fifth transition state in the aqueous cleavage of the Si-N bond of Si(NH2)3-N(SiH3)2 (a cluster model of silicon nitride) by acid hydrolysis with H3O⁺, 3 further explicit waters, etchant at 1 mol/L, associative path; at this point: H transfer by ωB97M-V/SMD//B3LYP-D4 -> Wiberg bond index of the Si–N bond to the leaving group 0.42, IAO net charge q(Si) of the central atom 1.72 e, IAO charge on the leaving N -1.09 e
antipolar orthorhombic (Pbca) Hf0.5Zr0.5O2 with Gd on 6.25% of the cation sites and compensating vacancies on 1.56% of the O sites, clamped to the polar phase's (001) plane at -2% biaxial strain, in its own lowest orientation, one quasi-random Hf15Zr15Gd2O63 cell by DFT (LDA) (remark: not checked against measurements) -> smallest of the three pseudocubic lattice parameters 4.915 Å, pseudocubic lattice parameter bpc, with apc ≤ bpc ≤ cpc 5.109 Å, longest pseudocubic axis 5.220 Å
F-terminated TiN(111) (a full F monolayer on the sites of the next N layer), reaction F* + HfCl4 → Cl* + HfFCl3, 0.93 nm² cell, gas at 10 Pa by transition-state theory on r2SCAN+rVV10 (remark: this method missed its lab check on sticking probabilities) -> log10(r_net / s⁻¹) per site at 150 °C, competing reactions neglected -6.9, log10(r_net / s⁻¹) per site at 250 °C, competing reactions neglected -5.7, log10(r_net / s⁻¹) per site at 350 °C, competing reactions neglected -4.9, log10(r_net / s⁻¹) per site at 450 °C, competing reactions neglected -4.2
decomposition of Al(C2H5)3* to Al(C2H5)2* + C2H5* on the (110) face of NiAl terminated by both aluminum and nickel and carrying 12.8 Al adatoms per square nanometer, 0.94 nm² cell by rev-vdW-DF2 (remark: this method missed its lab check on clean surfaces' barriers; an adsorbed state may be short-lived; no saddle, as the path falls straight to the products) -> barrier along the proposed path, relative to the adsorbed reactant 0.00 eV
Mg substituting for Al at the Σ5 (310)[001] symmetric tilt grain boundary in CsCl-type RuAl, one solute atom per 0.84 nm² by RPBE (remark: not checked against measurements) -> Δ(2γ_int) per solute atom in the Rice-Wang model, solute in the as-cleaved position (negative = embrittling) -0.20 eV
Cu(100) slab, initially bare, with I surface coverage of 7.9 atoms per square nanometre, 1.01 nm² cell by RPBE//r2SCAN+rVV10 (remark: a rebuilt layer, which a real surface needn't reach; r2SCAN+rVV10 missed its lab check on level shifts) -> surface work function 4.79 eV, modification-induced work function change, ΔΦ 0.45 eV
Si DB backed by three C atoms near the interface of SiO2 with the polar faces of 4H-SiC, interface model 3, 0.6 Å into the 4H-SiC from interface 1, the Si face, (0001), of 4H-SiC against SiO2, total charge 0, reaction: Si• + H2 → Si-H + H by LC-ωPBE (remark: one path at one site in one model; the released atom ends up bonded, not free; the reactants have a lower arrangement; the same calculation in HSE06 missed its lab check) -> activation barrier in the forward direction 0.65 eV, energy of reaction (final minus initial state) -2.09 eV
Ni5Al3 in Cmmm, with the a axis shorter than b by DFT (r2SCAN) (remark: not checked against measurements) -> AFS (sum of spin-up and spin-down) 24.3 Å⁻², mean Fermi velocity vF 4.28 ×10⁵ m/s, density of states at the Fermi level 0.472 states/(eV atom)